Calculated properties

Formula & System & Functional & Remark & Ru 3d5/2 binding energy (referenced to the Fermi level, calibrated to one measured line) [eV] & ΔBE(Ru 3d5/2) vs. the substrate peak [eV] & Initial-state contribution to the substrate-referenced ruthenium 3d5/2 binding-energy shift [eV] & Screening component of the substrate-referenced ruthenium 3d5/2 binding-energy shift [eV] \\
\hline
bare Ru(0001) & surface Ru atom (bonded to 9 Ru, and to 2 C and 2 Co of the adsorbate; 0.2 Å above the adsorbate-free surface's top heavy atom) beside intact adsorbed dicobalt hexacarbonyl tert-butylacetylene, coverage 0.63 per nm² & r²SCAN ΔSCF on r²SCAN+rVV10 geometries & its lab check passed, but had no case like this; partly dissociated, with a bond stretched by over 18% & 279.84 & -0.15 & -0.16 & 0.01 \\